First-principles data

- Ga₂O₃ in the amorphous state, Ga atom (bonded to 5 O; 3.37 Å from the defect) at interstitial H (charge -1; as a hydroxyl; nearest metals Ga at 2.4 Å, Ga at 2.5 Å, Ga at 2.8 Å, Ga at 3.0 Å and Ga at 3.0 Å): r2SCAN (remark: such values missed their lab check; a learned potential made the glass; metals trap two of the electrons; includes a lasting rearrangement of the glass; the sign means little, as η is near 1) quadrupole coupling C_Q of ⁷¹Ga -19.0 MHz, field-gradient asymmetry η 0.99
- amorphous indium-gallium oxide (1:5 In:Ga), Ga atom (bonded to 4 O; 3.25 Å from the defect) at an O vacancy holding one H (charge -1; as H on metal; the missing O was bonded to 1 In and 2 Ga; nearest metals Ga at 1.7 Å, In at 1.8 Å, Ga at 2.2 Å, Ga at 3.2 Å and Ga at 3.3 Å): LAK on r²SCAN geometries (remark: such values missed their lab check; a learned potential made the glass; metals trap two of the electrons, and in HSE06 such forms are almost never as stable as charge +1) quadrupole coupling C_Q of ⁷¹Ga 11.7 MHz
- amorphous gallium-zinc oxide (2:1 Ga:Zn), Ga atom (neighbours O at 1.80, 1.84, 1.87 and 1.88 Å; nearest metal Ga at 2.93 Å; 2.28 Å from the defect) at interstitial H (charge +1; as a hydroxyl; nearest metals Ga at 2.3 Å, Ga at 2.4 Å, Ga at 2.6 Å, Ga at 3.3 Å and Ga at 3.3 Å): r2SCAN (remark: such values missed their lab check; a learned potential made the glass) quadrupole coupling C_Q of ⁷¹Ga -16.9 MHz, field-gradient asymmetry η 0.83